DFT results

Within DD-RSH-CAM, Bi_As in ordered AlSb0.125As0.875 (space group F-43m, #216) (atomically ordered alloy, substitution at the 4b Wyckoff site, 4 neighbouring Al atoms, average site–Al distance 2.48 Å) is found to have a minimum Bi–Al interatomic distance in charge state 0 of 2.65 Å and an off-center distance of the Bi dopant, charge state 0 of 0.00 Å.